According to r2SCAN+rVV10, Zn(BF4)2 in C2/c has a largest phonon frequency in the Brillouin zone of 1334 cm^-1, a highest long-wavelength LO phonon frequency ω_LO of 1334 cm^-1, a DOS-weighted average phonon frequency ω_av of 447 cm^-1, a Debye temperature from the mean lattice vibrational frequency of 857 K, a max. phononic bandgap width of 162 cm^-1 and a vibrational zero-point energy of 83.0 meV per atom. According to HSE06, triclinic SrTi₄O₈ in #2 has a high-frequency relative permittivity of 3.94, an optical refractive index of 1.98, a birefringence Δn of 0.565, a reflectivity below the band gap of 0.109 and an α_e of 22.0 Å³ per formula unit.